{"compound": "bare AlN(10-10)", "system": "Pt atom (bonded to 3 C, and to 2 N of the surface) of adsorbed Pt(MeCp)Me3 (with a ligand detached from its metal), coverage 1.08 per nm²", "method": "r2SCAN ΔSCF on r2SCAN+rVV10 geometries", "remark": "not checked against measurements; partly dissociated, with a bond stretched by over 18%; less sure for a transition metal in a compound", "core-level Pt 4f7/2 binding-energy shift (relative to Pt bonded to 8 C in gaseous Pt(MeCp)Me3) [eV]": -0.11, "initial-state part of the Pt 4f7/2 shift (relative to Pt bonded to 8 C in gaseous Pt(MeCp)Me3) [eV]": 1.24, "final-state (screening) part of the Pt 4f7/2 shift (relative to Pt bonded to 8 C in gaseous Pt(MeCp)Me3) [eV]": -1.35}